Calculated properties

[rev-vdW-DF2] GaEt3 adsorbed on bare Mo(110), coverage 0.89 per nm², reacted: split into GaC4H10 (on Mo) and C2H5 (on Mo), 1 Ga-C bond opened (remark: the same calculation in r2SCAN+rVV10 missed its lab check; other products may be lower): reactive adsorption energy from the gas (negative if exothermic) = -2.92 eV
[scalar-relativistic LDA] an isolated pair of neutral C and V atoms, lowest electronic state found, relative to the separate atoms (remark: not checked against measurements): interaction energy (0.35 Å apart) = 851.2 eV, interaction energy (0.4 Å apart) = 611.8 eV, interaction energy (0.45 Å apart) = 452.5 eV, interaction energy (0.5 Å apart) = 338.0 eV, interaction energy (0.6 Å apart) = 185.0 eV, interaction energy (0.7 Å apart) = 99.36 eV
[LAK] an N vacancy in a stack of monoclinic HfO2(001) between TiN(111) electrodes, 1.1 Å inside the electrode from interface 1, at a site bonded to 6 Ti, 6.3×10¹³ per cm² (remark: one site in one model; only its sign was checked against measurements): shift of the electron barrier (positive if the effective work function rises) = 0.02 eV
[r2SCAN+rVV10] amorphous Al2O3 surface with an OH density of 7.2 nm⁻², reaction O-H* + MoO2Cl2 → O-MoO2Cl* + HCl at a full inhibitor layer of pyridine (bound by pyridine → pyridine*; 0.9 per nm²), 1.11 nm² surface unit cell (remark: one patch of a glass that a learned potential made; the slab has a lower form): Bader charge of the reacting O atom at the transition state = -1.29 e, Bader charge of the reacting H atom at the transition state = 0.52 e, Bader charge of the reacting Mo atom at the transition state = 2.58 e, Bader charge of the reacting Cl atom at the transition state = -0.61 e
[LAK on r2SCAN geometries] amorphous InGaZnO4 (a-InGaZnO4), O atom (bonded to 1 In, 2 Ga and 1 Zn; to 2 Ga and 1 Zn without the defect; 2.32 Å from the defect) at interstitial H (charge -1; as a hydroxyl; nearest metals Zn at 2.3 Å, Zn at 2.5 Å, Ga at 2.6 Å, Zn at 2.6 Å and Ga at 2.7 Å) (remark: such values missed their lab check; a learned potential made the glass; metals trap two of the electrons, and in HSE06 such forms are almost never as stable as charge +1): quadrupole coupling C_Q of ¹⁷O = 2.84 MHz
[transition-state theory on optB88-vdW//r2SCAN+rVV10] amorphous SiO2 with 4.1 OH per nm², tris(acetylacetonato)ruthenium adsorbed on a full inhibitor layer of (dimethylamino)trimethylsilane (bound by SiMe3(NMe2) + H* → SiC3H9* + C2H7N; 2.8 per nm²), 1.45 nm² cell (remark: not checked against measurements; crowded by its periodic images; one patch of a glass that a learned potential made; the slab has a lower form; with estimated vibrations): Arrhenius activation energy of molecular desorption (250 °C) = 1.12 eV, log10 of the rate constant of molecular desorption in s⁻¹ (150 °C) = 5.9, log10 of the rate constant of molecular desorption in s⁻¹ (250 °C) = 8.5, log10 of the rate constant of molecular desorption in s⁻¹ (350 °C) = 10.2
[r2SCAN+rVV10] one Cr atom on a perfect, vacancy-free 1H-MoSe2 ML sheet (freestanding), as-landed position, N_sheet = 81 with PBC: highest filled level relative to the vacuum (on the atom's side) = -4.25 eV, lowest empty level relative to the vacuum (on the atom's side) = -3.93 eV
[ωB97M-V//ωB97X-D3(BJ)] gas-phase dissociation Al(C5Me5)Me2⁺ → AlMe2 + C5Me5⁺ (remark: not checked against measurements): dissociation energy at 0 K = 3.28 eV
[PBEsol ΔSCF on r2SCAN geometries] monoclinic hafnium dioxide (P21/c, monoclinic), interstitial O, charge 0, on the O site with 3 Hf at 2.04 to 2.14 Å, atom: Hf with 8 O at 2.07 to 2.29 Å, 2.2 Å from the defect (remark: such values missed their lab check, which had only other elements; the frozen core may make Hf's shifts 10 to 20% too large): core-level Hf 4f binding-energy shift (relative to the perfect crystal) = 0.23 eV
[DFT-r2SCAN] the (10-12) twin boundary in WC-type MoP (remark: not checked against measurements): grain boundary energy = 1.360 J/m², excess volume per area = 0.08 Å
[binary-encounter-Bethe (BEB) theory on Hartree-Fock orbitals with an ωB97M-V threshold] gaseous InCl2(OtBu), name: (tert-butoxo)dichloroindium (remark: not checked against measurements): total electron-impact ionization cross section at 12 eV = 0.214 Å², total electron-impact ionization cross section at 15 eV = 1.84 Å², total electron-impact ionization cross section at 20 eV = 6.44 Å², total electron-impact ionization cross section at 30 eV = 13.2 Å², total electron-impact ionization cross section at 50 eV = 19.2 Å², total electron-impact ionization cross section at 70 eV = 20.8 Å²
[PBEsol + Kubo-Greenwood] hexagonal NbSi2 (niobium disilicide) (P6222, hexagonal), vacancies created by randomly removing Si atoms, c = 3.2/100 per lattice site, or 5% relative to Si sites only, static ions, directional average (remark: not checked against measurements): residual resistivity = 129 μΩ cm, residual resistivity per defect concentration = 41 μΩ cm per % of sites
[transition-state theory on r2SCAN+rVV10] β-Si3N4(0001) surface terminated with 6.0 OH nm⁻² and 6.0 NH nm⁻², reaction O-H* + Ru(dmbd)(CO)3 → O-Ru(CO)3(dmbd·H)* (Ru(dmbd)(CO)3 = tricarbonyl(2,3-dimethylbutadiene)ruthenium), 1.50 nm² supercell, gas pressure 10 Pa (remark: this method missed its lab check on sticking probabilities; the saddle may be that of another motion; the slab has a lower form): Arrhenius activation energy of the reaction from the adsorbed state (250 °C) = 1.23 eV, log10 of the prefactor of the reaction from the adsorbed state in s⁻¹ (250 °C) = 12.5, log10 of the rate constant of the reaction from the adsorbed state in s⁻¹ (250 °C) = 0.7, log10 of the reverse rate constant in s⁻¹ (250 °C) = 3.7, log10 of the forward rate per site in s⁻¹, ignoring the reverse reaction (250 °C) = -7.9
[optB88-vdW//rev-vdW-DF2] Al-terminated Al3Ta(110) with an adlayer of Br atoms, 1.4 nm² surface supercell (remark: not checked against measurements; the surface itself rearranges; lies above a mixture of thinner and denser layers in rev-vdW-DF2): mean formation energy per adsorbate (7.2 per nm², against Br2(g)) = -1.96 eV
[r2SCAN+rVV10] clean Si(001)-2×1, gain peak (mostly the Si-H stretch of SiH bonded to three Si) in the infrared difference spectrum (after less before, reacting groups only, field normal to the surface, 20 cm-1 line width) of the step NH3(g) → NH2* + H* (at the two atoms of one dimer (bare Si and bare Si)), 2.4 nm² cell (remark: the product may have lower forms): harmonic wavenumber = 2155 cm-1
[rev-vdW-DF2] surface reaction CH3N(CH3)CH2CN(CH3)CH3(ads) + O(ads) → CH3N(CH2)CH2CN(CH3)CH3(ads) + OH(ads) on Ni(111) (remark: not checked against measurements): reaction energy (each species adsorbed separately) = 0.10 eV
[HSE06 on r2SCAN+rVV10 geometries] polar orthorhombic (Pca21) ZrO2 with Sn on 3.12% of the cation sites, all stresses relaxed to zero, one SQS model Zr31SnO64, homogeneous (not domain-wall) switching with polar and spacer layers swapped (remark: not checked against measurements; the band's highest image may be no saddle; may be too low, as this method's own top may lie elsewhere; another path to the same state is lower): switching barrier = 29.7 meV per formula unit
[DFT-HSE06] orthorhombic CuGe6Y2 (Amm2, orthorhombic), r2SCAN-relaxed structure, b < a < c: ballistic conductance per area (across the (001) plane) = 0.220 ×10¹⁵ S/m², ballistic conductance per area (across the (100) plane) = 0.336 ×10¹⁵ S/m², ballistic conductance per area (across the (010) plane) = 0.350 ×10¹⁵ S/m², ballistic conductance per area (across the (110) plane) = 0.312 ×10¹⁵ S/m², ballistic conductance per area (across the (101) plane) = 0.333 ×10¹⁵ S/m², ballistic conductance per area (across the (011) plane) = 0.347 ×10¹⁵ S/m²
[RPBE//rev-vdW-DF2] reaction Ir(C2H4)2Cp(g) + 25/4 O2(g) → Ir(s) + 2 C2H4(g) + 5 CO2(g) + 5/2 H2O(g) (remark: this method missed its lab check, putting depositions too far uphill): electronic reaction energy = -26.25 eV, reaction free energy with each gas at 1 bar (200 °C) = -27.65 eV, reaction free energy with each gas at 1 bar (300 °C) = -27.96 eV, reaction free energy with each gas at 1 bar (400 °C) = -28.27 eV
[RPBE] tetragonal YC2 (I4/mmm): lattice constant a = 3.7168 Å, lattice constant c = 6.2232 Å [observed: a = 3.66, c = 6.169 Å (tetragonal, CaC2 type)]
[DFT-r2SCAN] bixbyite indium sesquioxide (Ia-3, cubic), H–C complex (H_i–C_O), charge +1, C1 symmetry, local vibrational mode: the 5th highest of 6, mainly a stretch of In-C (remark: its lab check passed, but had no case like this): harmonic wavenumber = 696 cm-1, harmonic wavenumber (¹³C in place of ¹²C at the defect's C) = 671 cm-1
[r2SCAN molecular dynamics] SiGe (F-43m), recoiling Si atom, bonded to 4 Ge, 144-atom cell at 0 K, kicked along [-1 -0.72 0.65], 11° from pointing at a bonded neighbour, on a line that passes 0.5 Å from the Ge atom 2.4 Å ahead: farthest excursion of the struck atom (after a recoil of 18.8 eV) = 4.71 Å, farthest excursion of the struck atom (after a recoil of 20.6 eV) = 2.92 Å
[DFT (LDA)] monoclinic (P21/c) ZrO2 with La on 3.12% of the cation sites and Ta on 3.12% of the cation sites, stress-free, one quasi-random Zr30LaTaO64 cell (remark: not checked against measurements): shortest edge of the pseudocubic cell = 5.098 Å, middle edge of the pseudocubic cell = 5.196 Å, longest edge of the pseudocubic cell = 5.237 Å
[transition-state theory on optB88-vdW//r2SCAN+rVV10] amorphous RuO2 film on Ru(0001) bearing 3.8 OH/nm² (model of the native oxide on Ru), reaction O-[C3H9Si]* + HfCl4 → O-HfCl3* + [C3H9Si]Cl at a full inhibitor layer of (dimethylamino)trimethylsilane (bound by SiMe3(NMe2) + H* → SiC3H9* + C2H7N; 2.5 per nm²), 1.57 nm² supercell, gas pressure 10 Pa (remark: not checked against measurements; its electronic state is in doubt; one patch of a glass that a learned potential made; with estimated vibrations): log10 of the rate constant of the reaction from the adsorbed state in s⁻¹ (250 °C) = -14.2
[ωB97M-V/C-PCM//B3LYP-D4 with no outer waters] formation of [Ti(C6H4O2)2(H2O)2] from [Ti(C6H4O2)(OH)2(H2O)2] and C6H6O2 in aqueous solution with release of 2 H2O, ligand, in any protonation state: catecholate (remark: not checked against measurements, and ωB97M-V/SMD's mean absolute error on binding constants is 8.1 log units): log10 of the equilibrium constant at 25 °C = 0.9
[DFT-PBEsol] orthorhombic CuSnZr (Pnma, orthorhombic), r2SCAN-relaxed structure, b < a < c: ballistic conductance per area (across the (001) plane) = 0.276 ×10¹⁵ S/m², ballistic conductance per area (across the (100) plane) = 0.436 ×10¹⁵ S/m², ballistic conductance per area (across the (010) plane) = 0.290 ×10¹⁵ S/m², ballistic conductance per area (across the (110) plane) = 0.347 ×10¹⁵ S/m², ballistic conductance per area (across the (101) plane) = 0.407 ×10¹⁵ S/m², ballistic conductance per area (across the (011) plane) = 0.290 ×10¹⁵ S/m²
[HSE06 ΔSCF] Al-incorporated HfO2/SiO2 on Si(001), O atom (bonded to 2 Si at 1.63 to 1.65 Å with an angle of 147°; 1.6 Å from the defect's centre; 0.1 Å into the Si from the Si/SiO2 interface at the channel's upper face) at a Si dangling bond (backed by two Si and one O) (charge 0; spin moment 1 μB; 0.6 Å into the Si from the Si/SiO2 interface at the channel's upper face) in a stack (remark: atoms' shifts narrowly missed their lab check; one small model of the interface; the mean of any spin-split line; includes this model's interface dipole): core-level O 1s binding-energy shift (relative to the mean line inside the amorphous SiO2 on the channel's upper face without the defect) = -1.19 eV
[rev-vdW-DF2 with HSE06 band edges] rutile TiO2 (P42/mnm), interstitial As, with the pure elements as reservoirs (remark: a lower state may be missing; an unsure finite-size correction; not checked against measurements): formation energy with Fermi level in mid gap = -0.59 eV, most stable charge with Fermi level in mid gap = 5 e
[DFT-r2SCAN] Cl at the Σ9 (221)[1-10] symmetric tilt grain boundary in fcc Rh, substituting for Rh 0.7 Å from the boundary plane, one solute atom per 0.87 nm² (remark: this method missed its lab check): segregation energy from a substitutional site in bulk Rh (negative if bound) = -1.08 eV
[HSE06 on r2SCAN geometries] amorphous Ga-Zn mixed oxide with a molar Ga-to-Zn ratio of 1:1, O atom (bonded to 1 Ga and 2 Zn at 1.78 to 1.91 Å), defect-free, melt-quenched sample 1 (remark: such values missed their lab check; a learned potential made the glass; the sign means little, as η is near 1): quadrupole coupling C_Q of ¹⁷O = -5.12 MHz
[DFT-r2SCAN] interstitial O2 in a-InGaZnO with In:Ga:Zn = 3:1:1, charge -1, as a superoxide ion, with O bonded to no metal, and O bonded to In at 2.35 Å, In at 2.53 Å (remark: a learned potential made the glass; in a larger cell the conduction band may take its electrons): O-O bond length = 1.322 Å, highest harmonic wavenumber of the defect's atoms, with the host held = 1170 cm-1, mean Bader charge of that O = -0.40 e
[CCSD(T)//ωB97X-D3(BJ)] gas-phase dissociative ionization e⁻ + GaMe2(NH3) → GaMe2 + NH3⁺ + 2 e⁻ (remark: not checked against measurements): thermochemical threshold energy at 0 K = 10.72 eV